DFT results

Q: What does LAK ΔSCF on r2SCAN geometries give for a Ga atom (neighbours O at 1.84, 1.85 and 1.86 Å; H at 1.59 Å; nearest metal Zn at 2.88 Å; 1.59 Å from the defect) at an O vacancy holding one H (charge -1; as H on metal; the missing O was bonded to 1 In and 2 Ga; nearest metals Ga at 1.6 Å, Ga at 1.8 Å, In at 2.3 Å, Zn at 3.2 Å and Zn at 3.2 Å) in underdense amorphous InGaZnO₄ of density 4.75 g/cm³ (remark: not checked against measurements; a learned potential made the glass; metals trap two of the electrons, and in HSE06 such forms are almost never as stable as charge +1; without the cell's charged background, about 0.2 eV higher per unit of positive charge)?
A: The core-electron binding energy shift ΔCEBE of Ga 2p from the Ga mean in the defect-free film is -0.28 eV.